Calculated properties

[a mean-field microkinetic model on RPBE//rev-vdW-DF2 (worse than guessing on published processes)] thermal-mode ALD Rh on Rh(211) (precursor: Rh(CH₂CHCH₂)(CO)₂, co-reactant: N₂H₄), doses: 10 Pa for 2 s then 100 Pa for 10 s, with 5 s purges (remark: this model missed its lab check; every site acts as a step edge in the model; the precursor already loosens a ligand as it lands; the model has no sink for the precursor's carbon, so any that stays limits growth; self-limited growth, with solid C favoured): net growth per cycle (GPC) of Rh at 100 °C = 1.3 atoms/nm², net growth per cycle (GPC) of Rh at 200 °C = 1.4 atoms/nm²
[a mean-field microkinetic model on rev-vdW-DF2 (worse than guessing on published processes)] plasma-free, thermal ALD of MnP-type RhSi on its own Si-terminated (011) face (indexed with b < a < c), dosing [RhCl(CO)₂]2 before SiH₄, doses: 10 Pa for 2 s then 100 Pa for 10 s, with 5 s purges (remark: this model missed its lab check; growth from the precursor alone may be false; the model has no sink for the precursor's carbon, so any that stays limits growth; some by-products' volatility is assumed; saturation is unsure, as dense layers rebuild the surface; self-limited growth, with solid SiC favoured): net growth per cycle (GPC) of Rh at 200 °C = 3.3 atoms/nm², net growth per cycle (GPC) of Si at 200 °C = 4.4 atoms/nm²